First-principles data

## ScMnGe (space group P4/nmm), (001) surface, 6.7 Å film
DFT-LDA results
electron work function: 3.23 eV